When RuCoAgAl [F4̄3m] (constrained to the RuRhAgAl lattice) is calculated with DFT-PBEsol, the net magnetic moment μ is 0.48 Bohr magnetons per atom.

When L11 NiCu is calculated with DFT-PBEsol, the net magnetic moment μ is 0.10 Bohr magnetons per atom.

When B2 MnNi [Pm3̄m] is calculated with DFT (LDA), the net magnetic moment μ is 2.11 Bohr magnetons per atom.

When MoVSe4 [P-6m2] is calculated with DFT-PBE, the net magnetic moment μ is 0.15 Bohr magnetons per atom.

We ran TASK on MnNiZn2Te4 [Pmm2] and found that its net magnetic moment μ is 0.85 Bohr magnetons per atom.

We ran DFT-PBEsol on Mn₂SeTe [R3̄m] and found that its net magnetic moment μ is 0.00 Bohr magnetons per atom.

When TiNbO₄ [I4̄m2] (-1.6% [110] uniaxial strain) is calculated with DFT-r2SCAN, the net magnetic moment μ is 0.13 Bohr magnetons per atom.

When VWO₅ [Amm2] is calculated with DFT-PBE, the net magnetic moment μ is 0.12 Bohr magnetons per atom.

We ran DFT-PBEsol on KCu₃MnS₄ [P4̄3m] and found that its net magnetic moment μ is 0.33 Bohr magnetons per atom.

We ran DFT-PBEsol on Fe3Co2Pd [P4/mmm] (on the lattice of Fe3Co2Ni) and found that its net magnetic moment μ is 2.00 Bohr magnetons per atom.

When RbCuAlN₂ [P4̄m2] (+1% biaxial strain in (001), no Poisson relaxation) is calculated with AM05, the net magnetic moment μ is 0.07 Bohr magnetons per atom.

We ran DFT-PBEsol on Fe₂PF [R3̄m] (constrained to the Co₂PF lattice) (remark: doubtful) and found that its net magnetic moment μ is 0.42 Bohr magnetons per atom.

We ran LAK on PbBiFeTiO6 [Imm2] and found that its net magnetic moment μ is 0.50 Bohr magnetons per atom.

We ran RPBE on MnFeCo3Pd3 [P4mm] (-0.8% biaxial strain in the (001) plane) and found that its net magnetic moment μ is 1.60 Bohr magnetons per atom.

We ran DFT-PBE on MnVO₂S₂ [Pm] and found that its net magnetic moment μ is 0.58 Bohr magnetons per atom.

We ran DFT-PBEsol on Pb₂TiVO₆ [P4/mmm] and found that its net magnetic moment μ is 0.08 Bohr magnetons per atom.